Computed values

When the (110) surface of Sr2P2O7 (C2/m) (5.7 Å film) is calculated with vdW-DF-C09, the E<sub>vac</sub> − E<sub>VBM</sub> is 4.99 eV.
We ran DFT-PBEsol on a phosphorus substitutional on arsenic in cubic RuPdAs (F-43m) (substituted fraction x = 1/16) and found that its substitution energy is -0.93 eV.
We ran DFT-r2SCAN on a neutral Co vacancy (next to 12 Co) in Co4Cu (I4/mmm) (25-atom cell) and found that its average nearest-neighbor outward relaxation at the defect site is -0.036 Å and its maximum host-atom displacement Δr<sub>max</sub> is 0.063 Å.
When ScCu5 (P6/mmm) is calculated with PET-MAD-S 1.6 (machine-learned potential), the formation energy per atom is -0.15 eV atom⁻¹.
We ran rev-vdW-DF2 on a (010)-oriented surface of orthorhombic CsAu<sub>2</sub>P (Cmcm) (21.6 Å slab) and found that its CBM depth below vacuum is 2.46 eV.
When a neutral Te vacancy (next to 3 Sb) in ScSbSeTe2 (C2/m) (30-atom cell) is calculated with rVV10 (remark: doubtful: it relaxed to a cell whose proportions differ from the given one's by over 8%), the DOS near E<sub>F</sub> (about ±0.4 eV) is 0.247 states/eV per atom.
We ran PBEsol+DMFT on the (001) surface of CoGe (Pnma) (9.1 Å film) and found that its maximum long-time d-shell magnetic moment in the paramagnetic phase is 0.284 Bohr magnetons, its largest equal-time local magnetic moment of any d shell is 1.399 Bohr magnetons and its quasiparticle mass enhancement is 1.422.
We ran r²SCAN+SOC on a neutral vacancy on the bismuth sublattice (site 1 of 2) in trigonal InBi<sub>4</sub>Se<sub>7</sub> (P-3m1) (36-atom supercell) (remark: doubtful: the average over energy may be far from the value at the Fermi level itself, and can even change the other way) and found that its DOS near E<sub>F</sub> (about ±0.4 eV) is 0.123 states/eV per atom.
When tetragonal Ti<sub>3</sub>MoCo<sub>2</sub> (P4/mmm) is calculated with r²SCAN+rVV10, the calculated band-gap energy is 0.00 eV.
We ran DFT (LDA) on a (110)-oriented surface of cubic TaMn (Pm-3m) (6.4 Å slab) (remark: doubtful: it includes the strain energy of another functional's geometry) and found that its surface energy per unit area is 3.47 J/m^2.
When a neutral platinum-on-germanium antisite defect in hexagonal YPt<sub>2</sub>Ge (P6<sub>3</sub>/mmc) (32 atoms per supercell, pure elements as reference) is calculated with DFT-r2SCAN (remark: doubtful), the formation energy E<sub>f</sub> is 0.75 eV.
We ran SCAN+rVV10 on a (001)-oriented surface of orthorhombic MgLa<sub>2</sub> (Cmcm) (8.6 Å slab) (remark: doubtful: the cells may differ in a second way, such as a distortion that only some of them made, so their differences needn't come from the stated change) and found that its work function is 3.18 eV.